Calculated properties

A Sn atom (in C6H18N3Sn; bonded to 3 N) of the adsorbed product of the step Sn(NMe2)4 → Sn(NMe2)3* + NMe2* on TiN(100) (clean surface) (θ = 0.86 nm⁻²) was studied in r2SCAN+rVV10 (remark: the product may have lower forms), where its shortest Sn–N bond equals 2.21 Å, its longest Sn-N bond distance equals 2.29 Å and its height z (z = 0 at the top heavy atom of the adsorbate-free surface) equals 3.3 Å.